First-principles data

Calculations on Pt3In (I4/mmm) with DFT-r2SCAN yield a colour parameter L* of 84, an a* value of 1, a CIE b* of 5 and a CIE 1976 a,b chroma of 5.

With DFT-HSE06, we obtain for Fe4SnP12 (Im-3) a computed E_gap of 0.00 eV.

Calculations on tetragonal Au1 Ba2 Ge3 Pd4 (No. 115) with DFT-r2SCAN yield a reflectance at 450 nm of 34 %, a reflectance at 550 nm of 52 %, a reflectance at 633 nm of 58 % and a reflectance at 650 nm of 59 %.

With DFT-r2SCAN, we obtain for rhombohedral P1 Sc2 Sn1 (No. 166) a principal EFG component V_zz at the P site of 0.26 ×10²¹ V/m² and a η of the EFG at P of 0.00.

Calculations on orthorhombic Ca2 Pd1 Sr1 (No. 63) with DFT-r2SCAN yield a ⟨V_Bader⟩(Sr) of 27.9 Å³, a ⟨V_Bader⟩(Ca) of 27.2 Å³ and a ⟨V_Bader⟩(Pd) of 53.8 Å³.

With r2SCAN+U+rVV10, we obtain for monoclinic Cl6 Cr1 Cs1 Sc1 (No. 5) an energy offset ΔE to the next same-spin valence band of 0.96 eV and a ΔE to VB top of opposite spin of 2.46 eV.

With DFT-r2SCAN, we obtain for rhombohedral Hf4 S8 Sr1 (No. 166) a density of states at the Fermi level of 0.32 per eV per atom.

With DFT-r2SCAN, we obtain for YPdAl4Ge2 (R-3m) a mean Bader effective charge Q_B of Y of 1.71 e, a mean Bader effective charge Q_B of Pd of -3.91 e, a mean Bader effective charge Q_B of Al of 1.75 e and a mean Bader effective charge Q_B of Ge of -2.40 e.

Calculations on monoclinic Ba6 N1 P2 (No. 14) with r2SCAN+rVV10 yield a principal EFG component V_zz at the P site of -1.77 ×10²¹ V/m², a η of the EFG at P of 0.95, a principal EFG component V_zz at the N site of 1.19 ×10²¹ V/m², a η of the EFG at N of 0.97, a magnitude of the N quadrupole coupling constant of 0.586 MHz and a highest N NQR frequency of 0.581 MHz.

Calculations on monoclinic Au8 Ge2 In3 (No. 12) with DFT-r2SCAN yield an unscreened plasma energy of the conduction electrons of 4.92 eV, a smallest principal value of unscreened ħω_p of 4.68 eV, a lowest plasmon energy of 10.82 eV, a quasi-static Q_LSPR (−ε_1/ε_2) at 633 nm of 0.86, a solar absorptance of an opaque sample of 26 % and a T_vis of a 10 nm film of 21 %.

With DFT-r2SCAN, we obtain for orthorhombic Ba1 Ca1 O6 Zr2 (No. 65) an effective mass of electrons of 0.56 m_e.

With r2SCAN+rVV10, we obtain for tetragonal At2 H4 N1 (No. 137) a volume magnetization μ_0M of 0.016 T and a spin polarization at the Fermi level of 2 %.

With DFT-HSE06, we obtain for orthorhombic Cs1 Ir1 O6 U1 (No. 74) a computed E_gap of 1.14 eV.

Calculations on monoclinic Fe1 H1 Li1 O5 S1 (No. 14) with r2SCAN+U yield a stiffness coefficient c44 of 36.3 GPa, a stiffness coefficient c55 of 42.1 GPa, a stiffness coefficient c66 of 30.8 GPa, a stiffness coefficient c15 of 23.7 GPa, a stiffness coefficient c25 of 10.2 GPa and a stiffness coefficient c35 of 7.6 GPa.

With DFT-r2SCAN, we obtain for SrLa2RhO6 (P21/c) a T_Curie of 18 K, a T_MFA of 23 K, a θ_CW of 23 K, a width of the magnon spectrum of 22 meV, a magnon stiffness constant D of 65 meV Å² and an exchange stiffness A of 0.18 pJ/m.

Calculations on rhombohedral Br6 Ir1 K1 Na2 (No. 146) with r2SCAN+rVV10 yield an electron DOS mass m_de of 12 m_e, an effective density of states in the conduction band at 300 K of 1e+21 cm⁻³, a spacing of the two lowest CBs of 0.01 eV, a m_h* of 3.2 m_e, a valence band DOS mass of 11 m_e and a hole effective density of states (Nv) at 300 K of 8.6e+20 cm⁻³.

Calculations on Ti3C2Bi (P63/mmc) with DFT-r2SCAN yield a Drude plasma frequency of 4.86 eV, a Fermi-surface rms average of v_F of 5.14 ×10⁵ m/s, a figure of merit ρ_0λ of 12.2 ×10⁻¹⁶ Ω m², a min. plasma freq. of 2.48 eV, a largest intraband plasma frequency of 5.69 eV and a ρλ along the most favorable axis of 8.96 ×10⁻¹⁶ Ω m².

With DFT-r2SCAN, we obtain for NiZr2S4 (Cm) an effective mass of electrons of 0.85 m_e.

With DFT-r2SCAN, we obtain for monoclinic Mg1 O6 Si2 Sr1 (No. 15) an effective mass of electrons of 0.49 m_e.

Calculations on tetragonal Ga1 Rh4 V1 Zn2 (No. 123) with DFT-r2SCAN yield an absorptive part of the interband relative permittivity at 3 eV of 23 and an absorptive part of the interband relative permittivity at 5 eV of 7.5.

Calculations on Ba2SnGe (P21/m) with DFT-r2SCAN yield a density of states at the Fermi level of 0.25 per eV per atom.

Calculations on LaCu2Al10 (Fmmm) with DFT-r2SCAN yield a reflectance at 450 nm of 74 %, a reflectance at 550 nm of 76 %, a reflectance at 633 nm of 77 % and a reflectance at 650 nm of 77 %.

With DFT-r2SCAN, we obtain for tetragonal Ga6 Mg1 (No. 123) a mean Bader effective charge Q_B of Mg of 1.57 e and a mean Bader effective charge Q_B of Ga of -0.26 e.

Calculations on cubic La3 Tl1 (No. 221) with DFT-r2SCAN yield an average spin moment per La atom including induced moments of 0.38 Bohr magnetons.